First-principles data

Compound  Space group  Case  Functional  Remark  Result
Bi₂In₂Ni₃  C2/m  under biaxial strain of +3% in the (100) plane  optB88-vdW  -  electronic density of states near the Fermi level (within about 0.2 eV) 0.625 states/eV per atom
Nb  Fm3̄m  -  DFT-PBE  -  electronic density of states near the Fermi level (within about 0.2 eV) 1.535 states/eV per atom; mean carrier speed at the Fermi energy 4.895 10⁵ m/s; structural energy difference ΔE relative to the bcc phase 324.6 meV/atom
Hf4WN5  I4/mmm  -  DFT-PBEsol  doubtful  electronic density of states near the Fermi level (within about 0.2 eV) 0.346 states/eV per atom
ordered VSe₀.₅S₀.₅  P6̄m2  -  r2SCAN+D3(BJ)-ATM  -  electronic density of states near the Fermi level (within about 0.2 eV) 0.869 states/eV per atom; mean carrier speed at the Fermi energy 3.013 10⁵ m/s
PtSi₄TiZr₂  Pm  -  DFT-PBE  -  electronic density of states near the Fermi level (within about 0.2 eV) 0.507 states/eV per atom
ordered Zr₀.₅Hf₀.₅Si  Pmmm  -  DFT (LDA)  -  electronic density of states near the Fermi level (within about 0.2 eV) 0.447 states/eV per atom; mean carrier speed at the Fermi energy 4.366 10⁵ m/s
AsGe₂V  R3m  -  DFT-PBEsol  -  electronic density of states near the Fermi level (within about 0.2 eV) 0.642 states/eV per atom; mean carrier speed at the Fermi energy 2.843 10⁵ m/s
InN₂P  P3m1  -  DFT-PBE  -  electronic density of states near the Fermi level (within about 0.2 eV) 0.229 states/eV per atom; mean carrier speed at the Fermi energy 4.820 10⁵ m/s